DFT results

compound & case & method & remark & adsorption-induced vacuum level shift ΔE_vac (relative to the surface without adsorbate) [eV] \\
\hline
amorphous SiO₂ bearing 4.1 silicon-bound CH₃ groups per square nanometer & intact adsorbed Hf(MeCp)2Me(OMe), coverage = 0.69/nm2 & r2SCAN on r2SCAN+rVV10 geometries & one small patch, and a learned potential made the glass & 0.37 \\
fully H-covered Si(110) (one terminal H per top Si) & adsorbed product of the step Si-H* + HfCl4 → Si-HfCl3* + HCl, coverage = 0.80/nm2 & r2SCAN on r2SCAN+rVV10 geometries & the product may have lower forms & 0.18 \\
amorphous Al2O3 with 7.2 F per nm² & intact adsorbed WF6, coverage 0.90 per nm² & r2SCAN on r2SCAN+rVV10 geometries & one small patch, and a learned potential made the glass; the surface is metastable, as it has a lower form; a bond of the surface opens & -0.06 \\
non-crystalline HfO₂ carrying 6.7 OH per nm² of surface & intact adsorbed BuOH, coverage = 0.84/nm2 & r2SCAN on r2SCAN+rVV10 geometries & one small patch, and a learned potential made the glass & -0.43 \\